First-principles data

## GaTeCl [Pnnm, orthorhombic]
r2SCAN+rVV10 results
total magnetic moment per atom: 0.00 μ_B/atom